DFT results

Crystal & Space group & System & Functional & Result \\
\hline
Y$_3$Mg$_2$In & P4/mmm, no. 123 & using the Y$_3$Ag$_2$In cell parameters & r2SCAN+SOC & DOS within ~0.2 eV of E$_F$ 0.910 states/eV per atom \\
La2Ir2Ni & Immm & - & LDA & DOS within ~0.2 eV of E$_F$ 0.512 states/eV per atom \\
Co$_2$AsPO$_8$ & P-1, no. 2 & - & vdW-DF3-opt1 & average electron effective mass 1.06 m0 \\
Ti$_2$PdNi$_3$Al$_2$ & P-4m2, no. 115 & - & r²SCAN & DOS within ~0.2 eV of E$_F$ 0.791 states/eV per atom \\